Calculated properties

r2SCAN+U predicts that orthorhombic PtHgCuO4 [Imma] has an electric field gradient Vzz at Hg of -8.90 ×10²¹ V/m² and a Hg quadrupolar asymmetry parameter ηQ of 0.92.
r2SCAN+rVV10 predicts that monoclinic UB2O6 [C2/c] (300 K) has a κ-weighted median phonon lifetime for transport along the least conductive direction of 4.7 ps.
r2SCAN+U predicts that cubic Fe4Cu3PrO12 [Im-3] (300 K) has a lattice thermal conductivity (kL) of 12 W m⁻¹ K⁻¹, a lattice thermal conductivity including grain-boundary scattering (100 nm grains) of 6.1 W m⁻¹ K⁻¹ and a lattice thermal diffusivity of 3.8 mm²/s.
r2SCAN + SOC gives CoNiCu [P4/nmm] a magnetocrystalline anisotropy coefficient of -0.57 MJ/m³ and an E_MAE of -0.058 meV per magnetic atom.
r2SCAN + SOC predicts that orthorhombic Pd5Ir [Cmmm] has an Ir orbital magnetic moment (spin quantization axis along b) of 0.183 Bohr magnetons and a local orbital moment on Ir for spin quantisation along the c axis of 0.158 Bohr magnetons.
HSE06 + SOC gives electrons in the conduction band of rhombohedral Ge3As2Se6 [R-3m] a peak relaxation-time-normalized power factor at 300 K of 14 ×10¹⁰ W/(m K² s), a peak relaxation-time-normalized power factor at 600 K of 43 ×10¹⁰ W/(m K² s) and a peak relaxation-time-normalized power factor at 900 K of 75 ×10¹⁰ W/(m K² s).
r2SCAN + SOC predicts that MAX-phase GaMn2C has a magnetocrystalline anisotropy coefficient of -0.51 MJ/m³ and an E_MAE of -0.072 meV per magnetic atom.
r2SCAN + SOC predicts that Ca2MnIr2 [C2/c] has a calcium orbital moment m_orb for the [1 0 0.47] spin direction of -0.006 Bohr magnetons, a manganese orbital moment m_orb for the [1 0 0.47] spin direction of 0.060 Bohr magnetons, an iridium orbital moment m_orb for the [1 0 0.47] spin direction of 0.036 Bohr magnetons, a calcium orbital moment m_orb for the [−0.15 0 1] spin direction of -0.004 Bohr magnetons, a manganese orbital moment m_orb for the [−0.15 0 1] spin direction of 0.030 Bohr magnetons and an iridium orbital moment m_orb for the [−0.15 0 1] spin direction of 0.057 Bohr magnetons.
r2SCAN + SOC gives MnFeSi [P-62m] a magnetocrystalline anisotropy coefficient of 3.13 MJ/m³, an E_MAE of 0.35 meV per magnetic atom, a μ₀H_a of 4.9 T, a magnetic hardness parameter of 1.25 and a theoretical maximum energy product of 502 kJ/m³.
r2SCAN predicts that Sr2CoCuN [P4/mmm] has an antiferromagnetic ordering temperature of 286 K, an energy span of the magnon dispersion of 580 meV and a speed of the fastest magnons of 290 km/s.
r2SCAN + SOC predicts that rhombohedral Co4MnTi3 [R-3m] has a local orbital moment on Mn for spin quantisation along the c axis of 0.014 Bohr magnetons and a Mn orbital moment for magnetization along the a axis of 0.013 Bohr magnetons.
r2SCAN predicts that trigonal IrRuF6 [P312] has an electric field gradient Vzz at Ir of -1.09 ×10²¹ V/m² and an Ir quadrupolar asymmetry parameter ηQ of 0.00.